Computed values

Q: What does PBEsol+DMFT give for Ni8CuAg in P4/m, #83 (lattice fixed to that of Pt8CuAg)?
A: The largest paramagnetic-state d-shell local moment at long times is 0.650 μ_B, the largest equal-time local magnetic moment of any d shell is 1.048 μ_B and the quasiparticle mass renormalisation is 4.974.

Task: estimate the r2SCAN result for MgBePb2P4 in I-4, #82.
Answer: ΔH_f -0.14 eV/atom

Q: What does PBEsol give for BaSrRhGe in R3m, #160 (-2% (0001) biaxial strain)?
A: The average volume per atom is 32.9 Å³/atom.

Task: estimate the SevenNet-l3i5 (machine-learned potential) result for MnNi2Co in I4/mmm, #139.
Answer: G_VRH 72.34 GPa, isotropic Young's modulus in the Voigt–Reuss–Hill (VRH) scheme 191.4 GPa, stiffness matrix element C11 229.2 GPa, stiffness matrix element C12 135.1 GPa, stiffness matrix element C13 168.0 GPa and stiffness matrix element C33 229.8 GPa